We ran MACE-MPA-0 (machine-learned potential) on Al$_5$As$_6$Ga$_3$Sb$_2$ [Cm] and found that its atomic volume is 25.0 A^3/atom. When Ga3N2P [Cmc21] is calculated with MACE-MPA-0 (machine-learned potential), the atomic volume is 14.3 A^3/atom. We ran HSE06 on Ag$_2$In$_3$Sn$_3$ [C222] and found that its atomic volume is 24.4 A^3/atom. We ran SevenNet-0 (machine-learned potential) on Ag$_3$Mg$_2$Sc$_2$ [R-3m] and found that its atomic volume is 21.5 A^3/atom. When AlInS$_2$ [I4/mcm] is calculated with PBEsol, the atomic volume is 22.1 A^3/atom. When NaMgCuF6 [P312] is calculated with HSE06, the atomic volume is 12.6 A^3/atom. When AuCa$_3$GeIn$_3$Si [P-6] is calculated with PBEsol, the atomic volume is 22.7 A^3/atom. We ran PBEsol on Pb$_2$Se$_3$Sn [Cmmm] and found that its atomic volume is 27.7 A^3/atom.